SOGGA gives AlInGa4P4Sb2 (P1, #1) an E_mix (ref. InGa2P2Sb and AlGa2P2Sb, both Cm) of 1.685 meV per atom.